DFT results

HSE06+D3(BJ) run on V2Pt2S3Se5 (space group Cm), Cl substituting for S (site 2 of 3), 1 in 6 (remark: doubtful: it includes the strain energy of another functional's geometry) finished: substitution energy E_sub = 0.09 eV
DFT-LDA run on Ge5Si3 (space group P-4m2), Sb substituting for Ge (site 3 of 3), 1 in 20 (remark: doubtful: it includes the strain energy of another functional's geometry) finished: substitution energy E_sub = 0.90 eV
HSE06 hybrid DFT run on Cr3Si-type Nb3Si, Li_{Nb} center, 1 in 24 finished: substitution energy E_sub = 0.83 eV
PET-OMat-S (machine-learned potential) run on ScHfPt4In2 (space group P-6m2), Ti_{Hf} center, 1 in 4 finished: substitution energy E_sub = 0.92 eV
r2SCAN meta-GGA run on famatinite (Cu3SbS4), Ge_{S} center, 1 in 16 finished: substitution energy E_sub = 1.63 eV
MACE-MPA-0 (machine-learned potential) run on Mg3CdSn2O8 (space group Imm2), Cl substituting for O (next to 1 Cd, 2 Mg and 1 Sn), 1 in 16 finished: substitution energy E_sub = 2.49 eV
r2SCAN meta-GGA run on CaYRhPd (space group F-43m), Ni_{Pd} center, 1 in 8 finished: substitution energy E_sub = 1.39 eV
SCAN+rVV10 run on chalcopyrite AgInS2 (space group I-42d), Ga substituting for In, 1 in 10 (remark: doubtful: it includes the strain energy of another functional's geometry) finished: substitution energy E_sub = -0.20 eV
optB88-vdW run on CoSn2 (cobalt distannide) (space group I4/mcm), Pt_{Sn} center, 1 in 16 (remark: doubtful: it includes the strain energy of another functional's geometry) finished: substitution energy E_sub = -0.17 eV
GGA-PBEsol run on Sr8Sb5Te (space group I-4), Ca_{Sr} center (site 1 of 2), 1 in 16 finished: substitution energy E_sub = 0.13 eV
DFT-LDA run on marrite (AgPbAsS3), Cl_{S} center (3-fold site), 1 in 12 (remark: doubtful: it includes the strain energy of another functional's geometry) finished: substitution energy E_sub = -0.17 eV
GGA-PBEsol run on Ni6Cu3Sn2Sb (space group P-3m1), Pd_{Ni} center (next to 4 Cu, 1 Sb and 3 Sn), 1 in 24 finished: substitution energy E_sub = -0.27 eV